Simulation summary

zinc-blende ZnS [F-43m], -2% biaxial strain in the (111) plane by Stillinger-Weber (force field) => elastic strain energy 6.522 meV atom⁻¹, ⟨σ_∥⟩ (tension positive) -3.068 GPa
ordered HfS0.25Se1.75 [Cm], -1.2% isotropic strain within the (100) plane by MACE-MPA-0+D3(BJ) (machine-learned potential) => elastic strain energy 2.866 meV atom⁻¹, ⟨σ_∥⟩ (tension positive) -1.663 GPa
In3AlN3Sb [Pmm2], +3.6% shear, axes [100] and [001] by PET-OMat-S (machine-learned potential) => elastic strain energy 3.680 meV atom⁻¹, σ_shear 1.701 GPa
4H-BaMnO3 [P63/mmc], +1.5% biaxial strain in the (11-20) plane by PET-OMat-S (machine-learned potential) (remark: not the ground state) => elastic strain energy 4.440 meV atom⁻¹, ⟨σ_∥⟩ (tension positive) 3.450 GPa